DFT results

* monoclinic Cs2RbCo(CN)6 [P2_1/c]: DFT-r2SCAN hole effective mass at 16° from the normal to the bc plane 46 m₀
* triclinic Cu4Mg2V6O21 [P1]: DFT-r2SCAN m_h* (11° from a) 13 m₀, effective mass of holes at 12° to the ac-plane normal 21 m₀
* Mn3V2Si3O12 [P-1]: r2SCAN+U hole mass 20° off [111] 4.7 m₀, hole effective mass m_h* at 2° from [001] 5.6 m₀, hole mass 3° off [1−10] 11 m₀
* TlSn2VF8 [P-1]: r2SCAN+U hole mass 30° off [11−1] 3.1 m₀, hole mass 26° off [101] 6.5 m₀, hole mass 8° off [1−1−1] 16 m₀
* monoclinic Cs3RbV2O7 [C2/m]: DFT-r2SCAN m_h* (10° from a) 7.1 m₀, m_h* along b 16 m₀, m_h at 10° to the (001) plane normal 41 m₀
* orthorhombic NaLiCe2S4 [Imma]: DFT-r2SCAN effective hole mass parallel to a 33 m₀
* orthorhombic PbFeO(BO3) [Pnma]: r2SCAN+U effective hole mass parallel to a 5.0 m₀, hole effective mass along c 8.3 m₀, m_h* along b 9.6 m₀
* trigonal Cs3NaBe2Cl8 [P-3m1]: r2SCAN+rVV10 basal-plane hole effective mass 16 m₀, hole effective mass along c 4.3 m₀